{"compound": "ScInO₃", "space_group": "R3c, #161", "method": "GGA-PBEsol", "static dielectric constant": 16.2}
{"compound": "Zr₂CN", "space_group": "P4/mmm, #123", "method": "GGA-PBEsol", "theoretical density [g/cm^3]": 7.050, "mean NN distance [angstrom]": 2.304, "average distance from N to its 6 nearest neighbors [angstrom]": 2.307, "average distance from C to its 6 nearest neighbors [angstrom]": 2.307}
{"compound": "YAl₂Ge₂", "space_group": "P3̄m1, #164", "system": "(112̄0) surface, 6.4 Å thick layer", "method": "GGA-PBEsol", "vacuum work function [eV]": 3.99}
{"compound": "InAlSeTe", "system": "sheet", "method": "revPBE+D3", "remark": "doubtful", "CBM depth below vacuum [eV]": 4.07}